With MACE-MPA-0 (machine-learned potential), we obtain for YSc2Al2N5 in R3m an incompressibility of 198 GPa.

Calculations on fluorite-type CoSi2 in Fm-3m (+4.5% shear strain between [001] and [110]) with PBEsol yield a computed electronic band gap of 0.00 eV.

Calculations on Pb2ZrSnO6 in Pmm2 (ε_biax = +1.2% in the (010) plane) with PBEsol (remark: doubtful) yield a conduction-band effective mass of 0.48 m₀.

Calculations on Co3Ag3Sn2 in R3m with LDA yield a ρ of 9.567 g cm⁻³, a mean distance to the closest neighbouring atom of 2.532 angstrom, a cell length a of 4.131 angstrom, a length of lattice vector c of 26.00 angstrom and a d_avg (Ag site to first-shell neighbours) of 2.742 angstrom.

Calculations on ordered In0.75Ga0.25P0.75Sb0.25 in Pmm2 with PBE yield a volume per atom of 27.4 A^3/atom.

Calculations on CdHg2Te3 in Imm2 with PBEsol yield a volume per atom of 34.5 A^3/atom.

With SevenNet-0 (machine-learned potential), we obtain for CaSrNF in R3m a volume per atom of 17.7 A^3/atom.

Calculations on In2GaAs2Sb in P3m1 (shear strain of +3.6% between the [1-100] and [0001] directions) with LDA yield a near-Fermi-level density of states (DOS, window half-width ≈ 0.2 eV) of 0.071 states/eV per atom.

With optB86b-vdW, we obtain for Cr2CoTl in Fm-3m a volume per atom of 15.0 A^3/atom.

Calculations on La2LuFeO6 in P4/mmm (5 GPa) with r2SCAN yield a total DOS at the Fermi energy of 0.055 states/eV per atom, a spin polarization around the Fermi energy of 85.73 % and a maximum atom-resolved spin moment of 2.462 μ_B.

Calculations on Hf3Si3N8 in P-6 with r2SCAN yield a one-third of the trace of the high-frequency dielectric tensor of 5.125, a long-wavelength refractive index n∞ averaged over polarisation directions of 2.264 and a birefringence Δn (ne − no) of 0.057.

With MACE-MPA-0 (machine-learned potential), we obtain for Ni3AuIn2 in P-3m1 (remark: without LO-TO splitting) a top zone-centre optical mode of 179 cm⁻¹.